At the r²SCAN level, CdZn4Se3Te2 (R3m, rhombohedral) shows a lattice constant a of 4.185 Å, a lattice parameter c of 51.77 Å, a density ρ of 5.495 g/cc and an average distance from each atom to its closest neighbor of 2.521 Å.
At the r²SCAN level, N2H8AtCl (F-43m) (at 1.5 GPa) shows a lattice constant a of 8.185 Å, a density ρ of 3.410 g/cc, an average distance from each atom to its closest neighbor of 1.278 Å, a shortest H nearest-neighbour distance of 1.031 Å, a distance from H to its farthest first-shell neighbor of 1.031 Å and a volumetric strain of -6.721 %.
At the HSE06 level, ordered Sc0.5Al0.5N (P4/nmm, tetragonal) (at 1.5 GPa) shows a lattice constant a of 3.067 Å, a lattice parameter c of 8.409 Å, a density ρ of 4.196 g/cc, an average distance from each atom to its closest neighbor of 2.001 Å, a shortest Al nearest-neighbour distance of 1.918 Å and a distance from Al to its farthest first-shell neighbor of 2.169 Å.
According to r²SCAN, Ga3PAs2 (I-4m2, tetragonal) (-1.2% biaxial strain in the (001) plane) has a lattice constant a of 3.910 Å, a lattice parameter c of 16.93 Å, a density ρ of 5.003 g/cc, an average distance from each atom to its closest neighbor of 2.402 Å, a shortest Ga nearest-neighbour distance of 2.374 Å and a distance from Ga to its farthest first-shell neighbor of 2.431 Å.